First-principles data

D019 MgCd3 [P63/mmc], Hg substituting for Cd, 1 in 18 by AM05 (remark: doubtful) -> density of states within about 0.4 eV of the Fermi level 0.287 states/eV per atom
MoSi2-type Au2Al, neutral gold vacancy defect, supercell size: 27 atoms by PBEsol -> density of states within about 0.4 eV of the Fermi level 0.284 states/eV per atom
LaGa2 [Cmmm], neutral La vacancy, under -2.4% of biaxial strain in the (11-20) plane, 24-atom cell by PBEsol -> density of states within about 0.4 eV of the Fermi level 0.610 states/eV per atom
RuPd2NiGe2 [P-4m2] by PBEsol -> density of states within about 0.4 eV of the Fermi level 0.719 states/eV per atom
V8NbTaHf2 [R3m] by PBEsol (remark: doubtful) -> density of states within about 0.4 eV of the Fermi level 1.466 states/eV per atom
Sn3Ge2Si [P3m1], As substituting for Sn (next to 3 Ge and 1 Sn), 1 in 12 by WC -> density of states within about 0.4 eV of the Fermi level 0.133 states/eV per atom
AgCoGaO3 [Pmn21] by PBE -> density of states within about 0.4 eV of the Fermi level 0.468 states/eV per atom, spin polarisation near the Fermi level -86.55 %, largest spin moment on one atom 2.378 μB
K4Sb3 [Cmcm] by r2SCAN+D3(BJ) -> density of states within about 0.4 eV of the Fermi level 0.315 states/eV per atom
Nb2CSn MAX phase [P63/mmc], Sb substituting for Sn, 12.5% Sb by PBEsol -> density of states within about 0.4 eV of the Fermi level 0.488 states/eV per atom
NiCoHfSi2 [I-4m2] by PBEsol -> density of states within about 0.4 eV of the Fermi level 0.628 states/eV per atom, spin polarisation near the Fermi level 1.05 %, largest spin moment on one atom 0.368 μB
HfSiTe [P4/nmm] by PBE+D3(BJ) -> density of states within about 0.4 eV of the Fermi level 0.191 states/eV per atom
Ti3LiS6 [P-3m1], tin replacing titanium (site 2 of 2), 1 out of 9 by PBE+D3(BJ) (remark: doubtful) -> density of states within about 0.4 eV of the Fermi level 0.352 states/eV per atom
PtVSi [F-43m], neutral vanadium vacancy defect, supercell size: 24 atoms by r2SCAN+rVV10 (remark: doubtful) -> density of states within about 0.4 eV of the Fermi level 0.492 states/eV per atom, spin polarisation near the Fermi level 70.42 %, net spin moment of the cell 2.994 μB, largest spin moment on one atom 0.710 μB
TiIn2MnO6 [P-6m2], lead replacing indium, 1 out of 6 by LDA -> density of states within about 0.4 eV of the Fermi level 0.226 states/eV per atom, spin polarisation near the Fermi level -15.33 %, net spin moment of the cell 10.75 μB, largest spin moment on one atom 3.209 μB
SiGe5C2 [P-42m], Al substituting for Ge (next to 4 Ge), 1 in 20 by PBE -> density of states within about 0.4 eV of the Fermi level 0.183 states/eV per atom
Ni4GeSi3 [Pm], arsenic replacing silicon (site 1 of 3), 1 out of 12 by PBEsol -> density of states within about 0.4 eV of the Fermi level 0.326 states/eV per atom
MoW3Si8 [Cmmm], neutral tungsten vacancy defect (site 2 of 2), supercell size: 36 atoms by PW91 -> density of states within about 0.4 eV of the Fermi level 0.133 states/eV per atom
Si6Ge3CSn2 [Cm] by rSCAN (remark: doubtful) -> density of states within about 0.4 eV of the Fermi level 0.092 states/eV per atom
MoW2N3 [P3m1], antimony replacing molybdenum (site 2 of 2), 1 out of 8 by r²SCAN -> density of states within about 0.4 eV of the Fermi level 0.549 states/eV per atom
Al11Ga [Amm2] by LDA -> density of states within about 0.4 eV of the Fermi level 0.383 states/eV per atom
PdWSi [P-62m] by r²SCAN -> density of states within about 0.4 eV of the Fermi level 0.581 states/eV per atom
HgLi [R-3m], neutral nitrogen in an interstitial position, supercell size: 32 atoms by PBE+D3 -> density of states within about 0.4 eV of the Fermi level 0.296 states/eV per atom
Zn3V [Pm-3m], neutral zinc antisite on the vanadium site, supercell size: 32 atoms by PBEsol -> density of states within about 0.4 eV of the Fermi level 0.498 states/eV per atom
PtBaSb [P-6m2], neutral antimony self-interstitial, supercell size: 24 atoms by PBE -> density of states within about 0.4 eV of the Fermi level 0.429 states/eV per atom
Al6MoNb [P4/mmm] by r²SCAN (remark: doubtful) -> density of states within about 0.4 eV of the Fermi level 0.359 states/eV per atom
RuBiO3 [R3c], phosphorus replacing oxygen, dopant: P, 8.33% by PBE -> density of states within about 0.4 eV of the Fermi level 0.594 states/eV per atom
WMo3N4 [P-6m2], neutral Mo vacancy (site 1 of 2), 32-atom cell by rev-vdW-DF2 -> density of states within about 0.4 eV of the Fermi level 0.396 states/eV per atom
HgLiNa [P-6m2] by LAK -> density of states within about 0.4 eV of the Fermi level 0.461 states/eV per atom
HfNbTi2O8 [Pmmm], neutral O vacancy (next to 1 Nb and 2 Ti), 36-atom cell by PBEsol -> density of states within about 0.4 eV of the Fermi level 0.294 states/eV per atom
MoW2NbSe8 [P3m1] by GFN1-xTB (tight binding) -> density of states within about 0.4 eV of the Fermi level 0.297 states/eV per atom
SnAuLi [P6_3/mmc], cadmium replacing gold, dopant: Cd, 25% by PBE+D3 -> density of states within about 0.4 eV of the Fermi level 0.299 states/eV per atom
IrCo [P4/nmm] by PBEsol -> density of states within about 0.4 eV of the Fermi level 1.232 states/eV per atom, spin polarisation near the Fermi level -32.70 %, largest spin moment on one atom 1.773 μB